First-principles data

| compound | system | method | density of states within about 0.2 eV of the Fermi level [states/eV per atom] | spin polarisation near the Fermi level [%] | largest spin moment on one atom [μB] | expt. |
|---|---|---|---|---|---|---|
| D019 GaFe3 | +1.6% biaxial strain parallel to (10-10), zero out-of-plane strain | hybrid DFT (HSE06) | 0.398 | -27.88 | 3.137 | unstrained GaFe3 (Fm-3m): ordered moment = 2.18 μB (for Fe, 298 K, site D) |